Task: estimate the rev-vdW-DF2 result for the band of the Si-O stretch of O bonded to Hf and Si (mixed with the Hf-O stretch of O bonded to Hf and Si; one mode per cell) at the reacting site before the step O-HfCl3* + H2O2 → O-HfCl2(OOH)* + HCl (earlier: HfCl4 binds at O-H and loses Cl as HCl) on hydroxylated (101) face of α-cristobalite SiO2 with 4.9 OH nm⁻² present as single silanols (1.6 nm² cell).
Answer: bond length averaged over the stretching bonds 1.631 Å